Computed values

DFT-r2SCAN run on Y5Pd2Al (space group I4/mcm) finished: electron population outside the atomic regions per formula unit = 0.09
DFT-r2SCAN run on Hf3Rh (space group P4/mmm) finished: electron population outside the atomic regions per formula unit = 0.13
DFT-r2SCAN run on HfZr2 (space group P-62m) finished: electron population outside the atomic regions per formula unit = 0.05
DFT-r2SCAN run on La12Co6Ni (space group Im-3) finished: electron population outside the atomic regions per formula unit = 0.55